{"compound": "adsorbed SiH3(NiPr2) on bare Pd(111)", "system": "coverage 0.95 per nm², reacted: split into SiC6H14N (on Pd) and 3 × H (on Pd), 3 Si-H bonds opened", "method": "r2SCAN+rVV10", "remark": "this method missed its lab check; other products may be lower", "energy of reactive adsorption from the gas phase, negative for exothermic adsorption [eV]": -4.84}
{"compound": "MoF6 on clean β-Si3N4(0001)", "system": "coverage 0.67 per nm², reacted: split into MoF3 (on N) and 3 × F (on Si), 3 Mo-F bonds opened", "method": "RPBE-D3//r2SCAN+rVV10", "remark": "not checked against measurements; the surface is metastable, as it has a lower form; other products may be lower", "energy of reactive adsorption from the gas phase, negative for exothermic adsorption [eV]": -6.48}